First-principles data

Pca2₁ ZrO2 with 3.12% Mg on cation sites, compensated by vacancies on 1.56% of O sites, (001) film, in-plane biaxial strain -2%, a single quasi-random Zr31MgO63 configuration, best (lowest) unconstrained path found for reversing P in 32 f.u. | HSE06 on r²SCAN+rVV10 geometries | calculated band gap (at the transition state): 5.18 eV
rock salt AlN with B on 16.7% of the cation sites, stress-free, one quasi-random Al40B8N48 cell | HSE06 on r²SCAN+rVV10 geometries (remark: this method missed its lab check) | calculated band gap (counting any defect levels): 4.56 eV
cubic zinc-blende (F-43m) Al0.67Sc0.33N with 12.5% O on the anion sublattice and compensating cation vacancies on 4.17% of cation sites, σ = 0, single SQS configuration, Al30Sc16N42O6 | LDA (remark: the same calculation in HSE06 missed its lab check) | calculated band gap (counting any defect levels): 2.26 eV
Pca2₁ Hf0.5Zr0.5O2 with 12.5% Fe on cation sites, compensated by vacancies on 3.12% of O sites, stress-free, single Hf14Zr14Fe4O62 special quasirandom structure, collective polarization reversal through the Pbcm intermediate with oxygen crossing the cation planes | HSE06 on r²SCAN+rVV10 geometries (remark: includes an atom's hop to another site; an electronic state is unsure) | calculated band gap (at the transition state): 3.58 eV
(Mg, Zr)-codoped w-GaN with Mg on 4.17% and Zr on 4.17% of cation sites, fully relaxed, one Ga44Mg2Zr2N48 SQS, lowest unconstrained polarization switching pathway found for 48 f.u. | HSE06 on r²SCAN+rVV10 geometries | calculated band gap (at the transition state): 3.00 eV
antipolar Pbca phase of HfO2 with Mg substituted on 3.12% of the cation sites and 1.56% of the O sites vacant for charge compensation, epitaxially strained to the (111) plane of the polar phase at -3% biaxial strain, in its own lowest-energy orientation, single Hf31MgO63 SQS | LDA (remark: not checked against measurements) | calculated band gap (counting any defect levels): 3.89 eV
polar orthorhombic (Pca21) ZrO2 with uncompensated vacancies on 6.25% of the O sites, stress-free, Zr32O60 cell, lowest unconstrained path found for polarization reversal in 32 formula units | HSE06 on r²SCAN+rVV10 geometries (remark: the saddle is unconfirmed) | calculated band gap (at the transition state): 1.85 eV
rock salt ZnO with uncompensated vacancies on 2.08% of the O sites, σ = 0, Zn48O47 supercell | PBEsol (remark: the same calculation in HSE06 missed its lab check) | calculated band gap (counting any defect levels): 0.78 eV
tetragonal ZrO2 (P42/nmc) with cation sites 6.25% occupied by Si and O sites 1.56% vacant, uncompensated, σ = 0, single SQS configuration, Zr30Si2O63 | r²SCAN+rVV10 (remark: not checked against measurements) | calculated band gap (counting any defect levels): 1.43 eV
Si-alloyed anatase TiO2 with 1 Si on the Ti sublattice per 8 formula units, pseudomorphic (101) layer, equibiaxial strain 0%, crystal symmetry P-42m | DD-PBE0 on r²SCAN+rVV10 geometries (remark: not checked against measurements) | calculated band gap: 3.23 eV
antipolar Pbca phase of ZrO2 with Co substituted on 9.38% of the cation sites and 4.69% of the O sites vacant for charge compensation, σ = 0, single SQS configuration, Zr29Co3O61 | LDA (remark: not checked against measurements; a structure wasn't relaxed in its final electronic state) | calculated band gap (counting any defect levels): 0.03 eV
180° DW on (21-30) in wurtzite-type CdSe, array of kinks spaced 2.5 cells apart on an IDB*, wall moves as the kinks move | r²SCAN+rVV10 (remark: not checked against measurements; small changes of the gap are unreliable) | calculated band gap (of a single domain, on the supercell's k-mesh): 1.09 eV | calculated band gap (with the walls, on the supercell's k-mesh): 1.12 eV | VBM shift relative to a single domain: 0.00 eV | ΔE_CBM (vs. single domain): 0.03 eV
Y-substituted m-phase ZrO2 (P21/c) with an Y cation fraction of 12.5% and a compensating O-vacancy fraction of 3.12%, σ = 0, single SQS configuration, Zr28Y4O62 | HSE06 (remark: not checked against measurements) | calculated band gap (counting any defect levels): 5.13 eV
tetragonal (P42/nmc) ZrO2 co-doped with Gd on 6.25% and Si on 3.12% of the cation sites, with compensating vacancies on 1.56% of the O sites, σ = 0, single SQS configuration, Zr29Gd2SiO63 | r²SCAN (remark: not checked against measurements; 4f levels left out) | calculated band gap (counting any defect levels): 4.52 eV
magnesium-doped wurtzite ZnO (66.7% of cation sites), 0 GPa, one Mg32Zn16O48 quasirandom supercell, spatially uniform +P to −P switching through P6_3/mmc | HSE06 on r²SCAN+rVV10 geometries | calculated band gap (at the transition state): 4.11 eV
(Mg, Hf)-codoped w-AlN with Mg on 16.7% and Hf on 16.7% of cation sites, (0001) film, -1% biaxial strain, one Al32Mg8Hf8N48 SQS | r²SCAN (remark: the same calculation in HSE06 missed its lab check) | calculated band gap (counting any defect levels): 2.71 eV
polar orthorhombic (Pca21) Hf0.5Zr0.5O2 with Ce on 25% of the cation sites, stress-free, one quasi-random Hf12Zr12Ce8O64 cell, uniform polarization reversal with oxygen crossing the cation planes, through Pbcm | HSE06 on r²SCAN+rVV10 geometries | calculated band gap (at the transition state): 3.59 eV
rutile TiO2 with 2 Bi for Ti and 1 O vacancy in 12 formula units, lowest arrangement found, stress-free, space group Pm | HSE06 on r²SCAN+rVV10 geometries (remark: not checked against measurements; the rutile cell is partly reconstructed; the rutile cell can't hold a distortion that may lower it; its symmetry isn't settled) | calculated band gap: 3.48 eV
superlattice built from repeated rutile TiO2/SnO2 (001) bilayers, 2/1 cation-plane stacking, zero stress, P21/c symmetry | DD-PBE0 on r²SCAN+rVV10 geometries (remark: not checked against measurements; the rutile cell can't hold a distortion that may lower it) | calculated band gap: 3.13 eV
180° wall with an (010) wall plane in the polar o-phase (Pca2_1) of Hf0.5Zr0.5O2, with the tetragonal pattern kept and the polar layers in register, cations ordered in planes that alternate along c, at -1% biaxial strain across the polar axis | r²SCAN+rVV10 (remark: not checked against measurements) | calculated band gap (of a single domain, on the supercell's k-mesh): 4.53 eV | calculated band gap (with the walls, on the supercell's k-mesh): 4.44 eV | VBM shift relative to a single domain: 0.10 eV | ΔE_CBM (vs. single domain): 0.02 eV
perovskite CaTiO3 with 3 Ca replaced by La and 3 Ti by Al in a supercell of 8 formula units, space group P1, single quasi-random configuration, relaxed stress-free cell | LDA (remark: not checked against measurements) | calculated band gap: 2.17 eV
t-phase Hf0.5Zr0.5O2 (P42/nmc) with 18.8% Dy (cation-site basis) and 4.69% compensating O vacancies (O-site basis), σ = 0, single SQS configuration, Hf13Zr13Dy6O61 | HSE06 on r²SCAN+rVV10 geometries (remark: not checked against measurements; the tetragonal cell is distorted, and is tetragonal only on average; nearer to cubic than to tetragonal; 4f levels left out) | calculated band gap (counting any defect levels): 5.55 eV
scandium-doped wurtzite GaN (33.3% of cation sites), (0001) film, -3% biaxial strain, one Ga32Sc16N48 SQS | r²SCAN (remark: the same calculation in HSE06 missed its lab check) | calculated band gap (counting any defect levels): 3.13 eV
α-PbO2-type TiO2 with 1 Sn substituted for Ti per 8 formula units, stress-free C2 structure | HSE06 on r²SCAN+rVV10 geometries (remark: not checked against measurements; the α-PbO2-type cell's phonons weren't tested) | calculated band gap: 4.08 eV
(Mg, V)-codoped w-AlN with Mg on 25% and V on 12.5% of cation sites, σ = 0, single SQS configuration, Al30Mg12V6N48 | HSE06 (remark: this method missed its lab check) | calculated band gap (counting any defect levels): 1.57 eV
polar orthorhombic (Pca21) ZrO2, (011) film at +1% biaxial strain | HSE06 on r²SCAN+rVV10 geometries (remark: not checked against measurements) | calculated band gap: 5.48 eV
planar-constrained hexagonal h-AlN with 16.7% of the cations replaced by Mg and 8.33% by Ta, ε_xx = ε_yy = 0% referred to the wurtzite phase's (0001) plane, one SQS realization, Al36Mg8Ta4N48 | HSE06 on r²SCAN+rVV10 geometries (remark: this method missed its lab check) | calculated band gap (counting any defect levels): 1.48 eV
orthorhombic PtF4 (platinum tetrafluoride) (#43) | r²SCAN+rVV10//rev-vdW-DF2 (remark: has imaginary modes; on a k-mesh that can miss the band edges) | calculated band gap: 1.73 eV
ZrO2 (Pca2₁) doped with Ge at 6.25% of the cation sublattice, ε = -2% (biaxial), (001) film, Zr30Ge2O64 SQS supercell, uniform P reversal, spacer and polar layers trading places | HSE06 on r²SCAN+rVV10 geometries | calculated band gap (at the transition state): 5.57 eV
(Sc, Ta) co-doped monoclinic ZrO2 (P21/c) with 12.5% Sc and 12.5% Ta on the cation sites, σ = 0, single SQS configuration, Zr24Sc4Ta4O64 | HSE06 (remark: not checked against measurements) | calculated band gap (counting any defect levels): 4.98 eV
Pca2₁ HfO2 with 3.12% Ca on cation sites, compensated by vacancies on 1.56% of O sites, -3% biaxially strained (111) film, disorder represented by a single Hf31CaO63 SQS, concerted polarization flip along the tetragonal pathway | HSE06 on r²SCAN+rVV10 geometries (remark: the tetragonal structure is no minimum here, so the path may pass by others) | calculated band gap (at the transition state): 5.34 eV
tetragonal (P42/nmc) HfO2 co-doped with Y on 3.12% and Gd on 3.12% of the cation sites, with compensating vacancies on 1.56% of the O sites, σ = 0, single SQS configuration, Hf30YGdO63 | HSE06 (remark: not checked against measurements; the tetragonal cell is distorted, and is tetragonal only on average; 4f levels left out) | calculated band gap (counting any defect levels): 6.08 eV